Calculated properties

O-vacancy defect near the interface of an amorphous Al₂O₃ film on amorphous InGaZnO₄, 2.4 Å into the amorphous InGaZnO4 from interface 1, total charge +2, reaction: H in the O vacancy + H on a nearby anion → the vacancy + H2; r2SCAN (remark: one path at one site in one model; the reactants have a lower arrangement; only H's modes are counted, with one too many at the saddle; not checked against measurements); zero-point correction to the forward barrier (with hydrogen) -0.113 eV; zero-point correction to the forward barrier (with deuterium) -0.080 eV; zero-point correction to the reverse barrier (with hydrogen) -0.021 eV; zero-point correction to the reverse barrier (with deuterium) -0.015 eV; zero-point correction to the reaction energy (with hydrogen) -0.093 eV; zero-point correction to the reaction energy (with deuterium) -0.066 eV
H/Mo(110) with 4.8 H atoms nm⁻² adsorbed on the originally clean surface, surface unit cell of 0.84 nm²; r2SCAN+rVV10 (remark: from a provisional projection); mean H-Mo ICOHP (added H bonded to 3 Mo) -1.59 eV; mean H-Mo bond order ICOBI (added H bonded to 3 Mo) 0.23
methylated a-SiO₂ (SiOCH model) with 2.8 Si-CH₃ and 1.4 OH per nm², reaction [C4H6O2]H* + RuO4 → [C4H6O2]ORuO2(OH)* at a full inhibitor layer of butanoic acid (bound by nPrCOOH + OH* → C4H7O2* + H2O; 0.7 per nm²), 1.45 nm² surface unit cell; HSE06-D3(BJ)//r2SCAN+rVV10 (remark: not checked against measurements; its electronic state is in doubt; one patch of a glass that a learned potential made; the slab may have a lower form); transition-state energy (relative to the separated reactants) 0.55 eV; activation barrier (from the adsorbed state) 1.02 eV
F atom loss from gaseous SiF₂I₂ to form SiFI₂; B2GP-PLYP-D3(BJ)//ωB97X-D3(BJ) (remark: not checked against measurements); bond dissociation energy at 0 K 6.37 eV